Calculated properties

With rev-vdW-DF2, we obtain for ligand dissociation (Al(CH3CH(CH2)CH3)3Cl* → Al(CH3CH(CH2)CH3)2Cl* + CH3CH(CH2)CH3*) on the Al/Ru termination of RuAl(110) (remark: this method puts whole depositions too far uphill) a reaction energy (each species adsorbed separately) of -1.44 eV.

Calculations on a magnesium–zinc defect pair (Mg_Ga–Zn_Ga) in gallium(III) nitride (GaN) (charge 0, spin 1, about Cs symmetry, nucleus: Mg with 4 N at 2.02 to 2.09 Å, part of the defect, 2.09 Å from the atom with the most spin) with DD-PBE0 on HSE06 geometries (remark: probably depends on the cell's size; the isotropic part lacks core polarization) yield an isotropic ²⁵Mg hyperfine coupling a of 2.77 MHz and an axial ²⁵Mg hyperfine coupling b (A∥ = a + 2b) of -0.58 MHz.

With LAK on r²SCAN geometries, we obtain for an O atom (bonded to 2 Ga and 1 Zn; 2.86 Å from the defect) at an O vacancy with one H 2.9 Å away (charge -1; as H on metal; the missing O was bonded to 3 Ga; the metals nearest to the vacant site are Ga at 1.6 Å, Ga at 1.6 Å, Ga at 2.1 Å, Ga at 3.4 Å and Ga at 3.4 Å) in amorphous gallium-zinc oxide (5:1 Ga:Zn) (remark: such values missed their lab check; a learned potential made the glass; metals trap two of the electrons) a quadrupole coupling C_Q of ¹⁷O of 5.19 MHz.

With GGA-PBEsol, we obtain for silicon interstitial migration in zinc-blende boron nitride (path: the lowest for long-range travel, charge +2) (remark: a rival form or path lies close; not checked against measurements) a migration volume (positive if pressure raises the barrier) of -1.6 Å³, a slope of the migration barrier with tensile biaxial strain in the (001) plane (minimum over orientations) of 19 meV/%, a slope of the migration barrier with tensile biaxial strain in the (001) plane (maximum over orientations) of 137 meV/%, a slope of the migration barrier with tensile strain under uniaxial stress along [110] (minimum over orientations) of -92 meV/% and a slope of the migration barrier with tensile strain under uniaxial stress along [110] (maximum over orientations) of 165 meV/%.